1. gas-phase reaction InH2(SiMe3) → InH2 + SiMe3: a collision-limit estimate on ωB97M(2)//PBE0-D3(BJ) (remark: not checked against measurements) upper limit of log10 k∞ (k∞ in s⁻¹) at 200 °C -11.9, upper limit of log10 k∞ (k∞ in s⁻¹) at 300 °C -6.8, upper limit of log10 k∞ (k∞ in s⁻¹) at 400 °C -3.3
2. gas-phase reaction TiPh(OMe)3 → Ti(OMe)3 + Ph: a collision-limit estimate on ωB97M(2)//PBE0-D3(BJ) (remark: not checked against measurements) upper limit of log10 k∞ (k∞ in s⁻¹) at 200 °C -11.2, upper limit of log10 k∞ (k∞ in s⁻¹) at 300 °C -5.6, upper limit of log10 k∞ (k∞ in s⁻¹) at 400 °C -1.7
3. gas-phase reaction Y(vinyl)Cl2 → YCl2 + vinyl: a collision-limit estimate on PBE0-D3(BJ) (remark: not checked against measurements) upper limit of log10 k∞ (k∞ in s⁻¹) at 200 °C -18.0, upper limit of log10 k∞ (k∞ in s⁻¹) at 300 °C -11.6, upper limit of log10 k∞ (k∞ in s⁻¹) at 400 °C -7.2
4. gas-phase reaction HfF4(OH2) → HfF4 + H2O: a collision-limit estimate on ωB97M-V//PBE0-D3(BJ) (remark: not checked against measurements) upper limit of log10 k∞ (k∞ in s⁻¹) at 200 °C 8.1, upper limit of log10 k∞ (k∞ in s⁻¹) at 300 °C 9.4, upper limit of log10 k∞ (k∞ in s⁻¹) at 400 °C 10.4
5. gas-phase reaction [Ga(OMe)]2 → 2 Ga(OMe): a collision-limit estimate on ωB97M(2)//PBE0-D3(BJ) (remark: not checked against measurements) upper limit of log10 k∞ (k∞ in s⁻¹) at 200 °C 4.8, upper limit of log10 k∞ (k∞ in s⁻¹) at 300 °C 7.1, upper limit of log10 k∞ (k∞ in s⁻¹) at 400 °C 8.7
6. gas-phase reaction TeMe → Te + Me: a collision-limit estimate on r2SCAN-D4//PBE0-D3(BJ) (remark: not checked against measurements; spin-orbit coupling is treated only roughly) upper limit of log10 k∞ (k∞ in s⁻¹) at 200 °C -7.8, upper limit of log10 k∞ (k∞ in s⁻¹) at 300 °C -3.6, upper limit of log10 k∞ (k∞ in s⁻¹) at 400 °C -0.7
7. gas-phase reaction YCp2(NHMe) → YCp2 + NHMe: a collision-limit estimate on ωB97M(2)//PBE0-D3(BJ) (remark: not checked against measurements) upper limit of log10 k∞ (k∞ in s⁻¹) at 200 °C -22.9, upper limit of log10 k∞ (k∞ in s⁻¹) at 300 °C -15.5, upper limit of log10 k∞ (k∞ in s⁻¹) at 400 °C -10.3
8. gas-phase reaction VO(OtBu)3 → VO(OtBu)2 + OtBu: a collision-limit estimate on ωB97M(2)//PBE0-D3(BJ) (remark: not checked against measurements) upper limit of log10 k∞ (k∞ in s⁻¹) at 200 °C -21.2, upper limit of log10 k∞ (k∞ in s⁻¹) at 300 °C -13.6, upper limit of log10 k∞ (k∞ in s⁻¹) at 400 °C -8.3
9. the gas-phase reaction Ni(CO)3(OH2) → Ni(CO)3 + H2O: a collision-limit estimate on ωB97M-V//PBE0-D3(BJ) (remark: not checked against measurements; at the collision or kT/h limit) upper limit of log10 k∞ (k∞ in s⁻¹) at 200 °C 13.0, upper limit of log10 k∞ (k∞ in s⁻¹) at 300 °C 13.1, upper limit of log10 k∞ (k∞ in s⁻¹) at 400 °C 13.1
10. gas-phase reaction SiCl3(OiPr) → SiCl3 + OiPr: a collision-limit estimate on ωB97M(2)//PBE0-D3(BJ) (remark: not checked against measurements) upper limit of log10 k∞ (k∞ in s⁻¹) at 200 °C -35.9, upper limit of log10 k∞ (k∞ in s⁻¹) at 300 °C -26.2, upper limit of log10 k∞ (k∞ in s⁻¹) at 400 °C -19.3
11. the gas-phase reaction Hf(nBu)Cl3 → HfCl3 + nBu: a collision-limit estimate on ωB97M-V//PBE0-D3(BJ) (remark: not checked against measurements) upper limit of log10 k∞ (k∞ in s⁻¹) at 200 °C -14.4, upper limit of log10 k∞ (k∞ in s⁻¹) at 300 °C -8.5, upper limit of log10 k∞ (k∞ in s⁻¹) at 400 °C -4.3
12. gas-phase reaction Rh(Me-amd)(cod) → Rh(cod) + Me-amd, Me-amd: N,N'-dimethylacetamidinato, cod: 1,5-cyclooctadiene: a collision-limit estimate on ωB97M-V//PBE0-D3(BJ) (remark: not checked against measurements; unsure, as CCSD(T) disagrees) upper limit of log10 k∞ (k∞ in s⁻¹) at 200 °C -20.3, upper limit of log10 k∞ (k∞ in s⁻¹) at 300 °C -13.1, upper limit of log10 k∞ (k∞ in s⁻¹) at 400 °C -8.1